hexagonal La2O3 (space group P-3m1), F on O's site next to a vacancy of O, charge -3, spin 1, on the O site with 6 La at a mean 2.73 Å and the O site with 4 La at a mean 2.39 Å, about C1 symmetry, nucleus: La with 5 O at 2.36 to 3.12 Å and 1 F at 2.94 Å, 3.84 Å from the atom with the most spin / DFT-HSE06 (remark: hardly checked against measurements for such a metal; the ground state is unsure; the orbital term is left out, and may be large; the isotropic part lacks core polarization) / isotropic ¹³⁹La hyperfine coupling a 55.3 MHz / axial ¹³⁹La hyperfine coupling b (A∥ = a + 2b) 6.86 MHz